Computed values

PET-OMat-S (machine-learned potential) run on Ni5Fe3 (P2/m) finished: formation energy = -0.02 eV per atom
SevenNet-0 (machine-learned potential) run on ReK2I3Cl3 (Fmm2) finished: volume = 35.9 Å³ per atom
r2SCAN run on Cd3MgSe4 (R-3m), neutral Mg interstitial, 32-atom cell finished: largest shift of a host atom = 0.405 Å
LDA run on Li4Pt3Pd3B2 (P21), neutral B vacancy (site 1 of 2), 24-atom cell, from the pure elements (remark: doubtful: it includes the strain energy of another functional's geometry) finished: formation energy = 1.31 eV
PBE run on W3MoSe7Te (Cm), neutral Mo-on-Se antisite (site 3 of 7), 24-atom cell finished: net spin moment of the cell = 2 μB, largest spin moment on one atom = 1.940 μB
PBEsol run on In2PSb(11-20) surface (R3m), 6.6 Å film finished: electron affinity = 4.62 eV
PBE0@PBE run on ZnCdSSe(11-20) surface (P3m1), 4.1 Å film finished: ionization energy = 7.24 eV
PBE0@PBE run on α-cristobalite silica(100) surface, 7.6 Å film finished: electron affinity = 1.52 eV; vs observed: SiO2 (amorphous): electron affinity 0.9 eV (298 K)
rev-vdW-DF2 run on Hf8N5 (P-4m2), P substituting for N (site 3 of 4), 1 in 10 finished: density of states within about 0.4 eV of the Fermi level = 0.464 states/eV per atom
LDA run on WTi (P2_1/m) finished: density of states within about 0.2 eV of the Fermi level = 1.205 states/eV per atom, mean Fermi velocity = 3.353 10⁵ m/s
optB88-vdW run on shandite-type Ni3Sn2S2 (R-3m), neutral S vacancy, 28-atom cell, from the pure elements (remark: doubtful: it includes the strain energy of another functional's geometry) finished: formation energy = 2.54 eV
LDA run on Al2SeS (P-6m2), Al_Se^0 center, 32-atom cell (remark: doubtful: the moment doesn't fit the electron count, so bands are partly filled on this k-mesh) finished: net spin moment of the cell = 0.769 μB, largest spin moment on one atom = 0.043 μB
LDA run on orthorhombic calcium zirconate(100) surface (Pnma), 5.8 Å film finished: ionization energy = 5.60 eV
r2SCAN run on Si5GeN8 (Pm), C_N center (site 5 of 8), 1 in 16 finished: lattice constant a = 7.695 Å, lattice constant b = 2.952 Å, lattice constant c = 7.728 Å, mean distance from the doped site to its 3 nearest neighbours = 1.806 Å, change in volume per atom = 1.336 %
PBE run on Co2Fe3, thin film exposing the (0001) face, about 8 Å thick ({111} on the underlying cubic axes), with Ni for the outermost Co finished: work function = 4.37 eV
HSE06@PBE run on MgZrO3 (magnesium zirconate) (R3c), (11-20) facet, 8.0 Å film finished: electron affinity = 2.52 eV
PBE run on orthorhombic MgSiN2 (Pna21), (100) surface, 5.3 Å film finished: ionization energy = 4.82 eV
PBEsol run on Hf2VRh (P4/mmm), (110) surface, 4.5 Å film finished: density of states within about 0.2 eV of the Fermi level = 1.154 states/eV per atom
HSE06@PBE run on Na4SeSO8 (F222), N_O center (4-fold site), 1 in 16 (remark: doubtful) finished: calculated widest gap near the Fermi level = 2.716 eV
PBE+D3(BJ) run on argutite (germanium dioxide), (100) facet, 8.8 Å film finished: surface energy = 1.17 J/m²
PBE run on KAuS (Cmcm), Bi substituting for S, 1 in 8 finished: net spin moment of the cell = 1 μB, largest spin moment on one atom = 0.895 μB
HSE06 run on Al4P3As (Amm2), Sn substituting for P (site 2 of 2), 1 in 18 (remark: doubtful: the result may have an error that comes from the set-up or the analysis) finished: calculated widest gap near the Fermi level = 0.689 eV
LDA run on Si3N4, (0001) film, about 7 Å thick, with As for the outermost N finished: ionization energy = 5.52 eV
PBE run on Si3GeSn2 (I-4m2) (remark: doubtful: the gap is so narrow that the bands may be inverted) finished: electron effective mass = 0.06 electron masses